ordered Ba0.5Sr0.5PtGe3 (Amm2), uniaxial ε_[001] = -1.5%, ε_⊥ = 0 by GGA-PBEsol => lowest optical phonon frequency at Γ (imaginary shown as negative) 82.95 1/cm
HfGaZn (Imma), constrained to the HfGaAl lattice by GGA-PBEsol => electron-phonon coupling parameter 0.309, conduction-electron mean free path at 300 K 5.803 nm